{"compound": "a Si dangling bond (backed by two Si and one O) near the interface of Al2O3 on Si(001)", "system": "0.6 Å into the Si from interface 2, the lower (001) face of Si against Al2O3, total charge 0, reaction: Si-H + H′2 → Si-H′ + HH′", "method": "RPBE + transition-state theory with a kT/h prefactor", "remark": "one path at one site in one model; the same calculation in HSE06 missed its lab check", "log10 of the ZPE-corrected forward rate constant in s⁻¹ at 125 °C": -9.2, "log10 of the ZPE-corrected forward rate constant in s⁻¹ at 400 °C": 0.1, "common logarithm of the zero-point-corrected back-reaction rate in s⁻¹ at 125 °C": -9.5, "common logarithm of the zero-point-corrected back-reaction rate in s⁻¹ at 400 °C": -0.1}
{"compound": "hydroxylated anatase TiO2(001) at a terminal OH coverage of 4.7 nm⁻²", "system": "surface O atom (bonded to H and 2 Ti; 1.3 Å below the adsorbate-free surface's top heavy atom) beside intact adsorbed Si(nPr)(OMe)3, adsorbed at a surface density of 0.78 × 10¹⁴ per cm²", "method": "r2SCAN ΔSCF on r2SCAN+rVV10 geometries", "remark": "its lab check passed, but had no case like this; the real surface's full reconstruction is left out", "O 1s binding energy (referenced to the vacuum level of the adsorbate-free surface, calibrated to one measured line) [eV]": 537.06, "EB(O 1s) − EB(substrate O 1s) [eV]": 1.41, "O 1s XPS shift due to initial-state effects, measured from the substrate's own peak [eV]": 0.25, "final-state contribution to the O 1s core-level shift relative to the substrate peak [eV]": 1.16}
{"compound": "amorphous Ga2O3", "system": "one Kr atom, at one cell's lowest site, centred 2.58 Å from the nearest atom of the undisturbed glass, closest contact Kr to O 2.89 Å", "method": "r2SCAN+rVV10", "remark": "not checked against measurements; a learned potential made the glass", "solution energy E_sol (gas-phase reference, negative = bound) [eV]": 0.47, "zero-point energy (ZPE) contribution to the energy of solution [eV]": 0.02}
{"compound": "TiF4 on Al-terminated Al3Ti(110) with 17.1 H atoms per nm² preadsorbed", "system": "in-plane cell area 1.4 nm²", "method": "rev-vdW-DF2", "remark": "this method missed its lab check on clean surfaces; the search may have missed a lower arrangement of the layer; it binds differently on the clean surface", "coverage-induced change in adsorption energy from the clean surface (positive if weaker) [eV]": 1.34}